DFT results

With r2SCAN with HSE06 band edges, we obtain for an iron substitutional on strontium in monoclinic Sr2SiO4 (Wyckoff position 4e (0.31, 0.16, 0.08), at the chemical potential limit most favorable to the defect) a formation energy in the +2 charge state with the Fermi level at the valence band maximum of -1.83 eV and a formation energy in the +1 charge state with the Fermi level at the valence band maximum of -0.72 eV. With r2SCAN with HSE06 band edges, we obtain for interstitial K in KPO3 (P21/c) (in the growth that favours it most) (remark: further charges may be stable) a formation energy in the +1 charge state with the Fermi level at the valence band maximum of -2.69 eV. With r2SCAN with HSE06 band edges, we obtain for barium on the indium site in BaIn2O4 (P21/c) (Wyckoff position 4e (0.44, 0.25, 0.45), at the chemical potential limit most favorable to the defect) a formation energy in the +1 charge state with the Fermi level at the valence band maximum of 0.93 eV and a formation energy in the -1 charge state with the Fermi level at the valence band maximum of 2.97 eV. Calculations on interstitial barium in Ba4Bi2O (I4mm) (under the most favorable growth conditions for the defect) with r2SCAN+rVV10 with HSE06 band edges (remark: further charges may be stable) yield a formation energy in the +2 charge state with the Fermi level at the valence band maximum of -0.66 eV. With r2SCAN with HSE06 band edges, we obtain for interstitial Zr in BaZrO3 (R-3c) (in the growth that favours it most) a formation energy in the +4 charge state with the Fermi level at the valence band maximum of -9.11 eV, a formation energy in the +2 charge state with the Fermi level at the valence band maximum of -1.34 eV and a formation energy in the +1 charge state with the Fermi level at the valence band maximum of 2.57 eV. With r2SCAN with HSE06 band edges, we obtain for a lanthanum substitutional on calcium in Ba2CaWO6 (I4/m) (under the most favorable growth conditions for the defect) (remark: further charges may be stable) a formation energy in the 0 charge state with the Fermi level at the valence band maximum of 0.63 eV. Calculations on Eu on Ba's site in BaNbSbO6 (P-31c) (in the growth that favours it most) with r2SCAN with HSE06 band edges yield a formation energy in the +1 charge state with the Fermi level at the valence band maximum of -1.87 eV and a formation energy in the 0 charge state with the Fermi level at the valence band maximum of 0.61 eV. Calculations on interstitial yttrium in beta-Y(BH4)3 (μ_i fixed by the host's decomposition phases) with r2SCAN with HSE06 band edges (remark: further charges may be stable) yield a formation energy in the +1 charge state with the Fermi level at the valence band maximum of -0.32 eV.